{"formula": "HfNb2WC3", "sg": "R3m", "xc": "PET-OMat-S (machine-learned potential)", "lowest zone-center optical phonon frequency (negative if imaginary) [1/cm]": 74.70}
{"formula": "TaWGe", "sg": "P-62m", "xc": "PET-OMat-S (machine-learned potential)", "lowest zone-center optical phonon frequency (negative if imaginary) [1/cm]": 65.77}
{"formula": "LaAuGa2Al4", "sg": "P4/mmm", "xc": "PBEsol", "lowest zone-center optical phonon frequency (negative if imaginary) [1/cm]": 69.22}
{"formula": "Ag3Hg", "sg": "Pm-3m", "xc": "vdW-DF3-opt2", "lowest zone-center optical phonon frequency (negative if imaginary) [1/cm]": 82.23}